Simulation summary

## amorphous form of InGaZnO$_4$, In atom (bonded to 6 O; 3.81 Å from the defect) at an O vacancy holding one H (charge -1; as H on metal; the missing O was bonded to 3 In and 1 Ga; nearest metals In at 2.1 Å, In at 2.3 Å, Ga at 2.4 Å, In at 2.6 Å and Ga at 3.7 Å)
LAK on r2SCAN geometries results
remark: such values missed their lab check, which had only other elements; a learned potential made the glass; metals trap two of the electrons, and in HSE06 such forms are almost never as stable as charge +1
¹¹⁵In NMR quadrupolar coupling parameter C_Q: 152 MHz